Simulation summary

We ran r2SCAN+rVV10 with HSE06 band edges on Te-site N (N_Te) in molybdenum(IV) telluride (space group P-6m2, No. 187) (site 2h at 1/3 2/3 0.08) and found that its N_unpaired (q = +1) is 0.00, its N_unpaired (q = 0) is 1 and its N_unpaired (q = -1) is 0.00.
When the Zn self-interstitial (Zn_i) in sodium silver zinc fluoride (NaAgZnF4) (space group Imma, No. 74) is calculated with r2SCAN with HSE06 band edges, the N_unpaired (q = +2) is 0.00, the N_unpaired (q = +1) is 1 and the N_unpaired (q = 0) is 0.00.